First-principles data

r²SCAN run on 3C-SiC (space group F-43m) finished: lattice parameter along the a axis = 4.356 angstrom, crystal density = 3.221 g cm⁻³, average nearest-neighbor distance ⟨d_NN⟩ = 1.886 angstrom, minimum distance from Si to its nearest neighbors = 1.886 angstrom, longest Si bond length in the first coordination shell = 1.886 angstrom [experimental value: a = 4.36 Å (β, cubic, 300 K), density 3.21 g/cm³ (3C)]
r²SCAN run on monoclinic Ag₂KCsO₄ (space group No. 5), (001) biaxial strain, ε = -3% finished: lattice parameter along the a axis = 6.763 angstrom, unit-cell edge length b = 9.204 angstrom, cell parameter along the c axis = 5.819 angstrom, crystal density = 4.325 g cm⁻³, average nearest-neighbor distance ⟨d_NN⟩ = 2.195 angstrom, minimum distance from Ag to its nearest neighbors = 1.990 angstrom